| Crystal | Symmetry | System | Theory | Result |
|---|---|---|---|---|
| Ag2CdSiSe4 | I-42m, No. 121 | - | r2SCANh | calculated smallest direct gap 1.46 eV; calculated band gap with SOC 1.37 eV; ρ 5.44 g/cm³; decomposition energy ΔEd (compound minus competing phases) 15 meV/atom |
| PdPtTe3 | R-3m | - | rev-vdW-DF2 | volume per atom 24 A^3/atom |
| V3C2 | R-3m | spin-orbit: if heavy | isotropic Eliashberg theory in r2SCAN | superconducting transition temperature from isotropic Eliashberg theory 0.0 K |
| BaSrV4N8 | P-31m | - | DFT-r2SCAN | ρ 4.35 g/cm³; decomposition energy ΔEd (compound minus competing phases) -34 meV/atom; cohesive energy 5.54 eV per atom |
| ScNiIn | Pmma | - | r2SCAN with the coupling to phonons | r2SCAN Sommerfeld coefficient 8.91 mJ/(mol K²) |
| Li2CdO2 | P-3m1 | - | DFT-r2SCAN | ΔHf -1.7 eV per atom |
| Y3In5 | Cmcm | - | DFT-r2SCAN | volume per atom 26 A^3/atom |
| double perovskite Sr2MgUO6 | - | (001) facet | DFT-r2SCAN | E_surf 1.1 J/m^2 |
| GaAlAsP | R3m, No. 160 | temperature: 300 | DFT-HSE06 | c-axis lattice thermal conductivity at room temperature from the Boltzmann transport equation with HSE06 39.36 W/(m K) |
| AlSiS | R-3m, No. 166 | - | r2SCAN+rVV10 | bulk modulus B 43 GPa |
| Sc3GaS6 | R3 | - | Boltzmann equation in r2SCAN | Wigner coherence term as a fraction of the total lattice thermal conductivity at room temperature (r2SCAN, Boltzmann transport) 30.00 %; ratio of maximum to minimum directional lattice thermal conductivity at room temperature from the Boltzmann transport equation with the r2SCAN functional 1.14; lowest principal lattice thermal conductivity at room temperature from the phonon Boltzmann equation with r2SCAN force constants 1.37 W/(m K); average relative linewidth ⟨Γ/ω⟩ at room temperature from the r2SCAN phonon Boltzmann equation 4.90 %; average lattice thermal conductivity at room temperature (r2SCAN) 1.44 W/(m K) |
| Ba2BiScO6 | Fm-3m | (311) surface | DFT-r2SCAN | IP 4.3 eV |
| kesterite Ag2ZnSiS4 | - | - | r2SCAN's bands fitted to HSE06's (with spin-orbit coupling) | Eg used (HSE06+SOC) 2.93 eV |
| YNb3O9 | Pmc2_1, No. 26 | - | HSE06, with a core hole | spread of O 1s binding energies across sites (HSE06) 0.60 eV |
| Ag2B2SeS3 | C2, No. 5 | - | TASK | calculated energy difference ΔEg between the smallest direct and fundamental band gaps in TASK 0.20 eV |
| CaBi2O4 | C2/m | - | HSE06+D3 | calculated smallest direct gap 3.27 eV; ρ 7.55 g/cm³; decomposition energy ΔEd (compound minus competing phases) 31 meV/atom |
| BaZnO2 | P3_121, No. 152 | - | PBE0 | static k value 14 |
| M'-YTaO4 | P2/c | - | Boltzmann equation in the hybrid HSE06 | ratio of coherences' conductivity κC to total lattice thermal conductivity at room temperature (Boltzmann equation, HSE06) 6.00 %; lattice thermal conductivity anisotropy ratio κ_max/κ_min at room temperature (BTE, HSE06) 1.82; lowest directional lattice thermal conductivity at room temperature from the Boltzmann transport equation with HSE06 3.88 W/(m K); mean frequency-normalised phonon linewidth at room temperature from HSE06 Boltzmann transport 2.00 %; directionally averaged HSE06 κL at room temperature 5.73 W/(m K) |
| Ca2HfO4 | C2/m, No. 12 | (31-2) facet | DFT-r2SCAN | E_surf 0.8 J/m^2 |
| Ti4CO | I41md | - | DFT-r2SCAN | width of the hyperbolic energy window 0.00 eV; CIE 1976 a,b chroma 4; perceptual lightness L* 76.3; a* (CIE 1976 L*a*b*) -1; color coordinate b* 4; minimum plasma frequency over polarization directions 2.29 eV |
| TaNb3Ga2C2 | P3m1, No. 156 | - | DFT-r2SCAN | shear modulus 115 GPa; elastic modulus (E) 288 GPa |
| Li4CuGa3 | R3m, No. 160 | - | DFT-r2SCAN | ρ 4.47 g/cm³; decomposition energy ΔEd (compound minus competing phases) 9 meV/atom; cohesive energy 2.67 eV per atom; DOS at EF 0.23 per eV per atom |
| Y5ZnTe4 | I4/m | - | DFT-r2SCAN | magnetic moment per atom 0.0 μ_B/atom |
| trigonal Cr2S3 | - | (2-1-12) facet | DFT-r2SCAN | E_surf 0.9 J/m^2 |
| NaGaW2O8 | P2/c, No. 13 | - | r2SCAN+U | 4-phonon to total scattering rate ratio τ_4ph⁻¹/τ_tot⁻¹ for heat-carrying modes (phonon BTE, r2SCAN+U, 300 K) 4.6 % |
| Sr2Cu2ZrS5 | C2/m, No. 12 | - | perturbation theory (r2SCAN) | electronic relative permittivity εel provided to AMSET 7.8 |
| GeSiS3 | C2/m, No. 12 | - | r2SCAN+rVV10 | shear modulus 18 GPa; elastic modulus (E) 45 GPa |
| PbNb2O6 | C2/c, No. 15 | - | an optimally tuned hybrid with spin-orbit coupling | calculated bandgap 4.1 eV |
| Cu2CdSnSeS3 | Cm | - | DFT-r2SCAN | κ_lat along the a axis at room temperature from the phonon Boltzmann equation in r2SCAN 5.66 W/(m K); b-axis lattice thermal conductivity at room temperature from the Boltzmann transport equation with r2SCAN 5.65 W/(m K); κL,c(300 K) from DFT (r2SCAN) + phonon BTE 4.97 W/(m K); mean free path above which phonons carry half of the heat at room temperature (Boltzmann transport, r²SCAN) 183.6 nm; mean κ_lat at room temperature with no phonon–isotope scattering (r2SCAN phonon BTE) 5.41 W/(m K); four-phonon contribution to the total scattering rate of heat-carrying phonons at room temperature (BTE, r2SCAN) 19.0 % |
| SmIO5 | C2/c | - | HSE06, of the electrons alone, at long wavelengths | birefringence Δn 0.030; index of refraction (n) 1.888 |
| RaW3O10 | P21/c | (100) surface | DFT-r2SCAN | IP 7.5 eV |
| Sc3Ni2 | P4/mbm, No. 127 | - | r2SCAN+rVV10 | ρ 4.76 g/cm³; decomposition energy ΔEd (compound minus competing phases) 48 meV/atom; cohesive energy 4.83 eV per atom; DOS at EF 0.72 per eV per atom |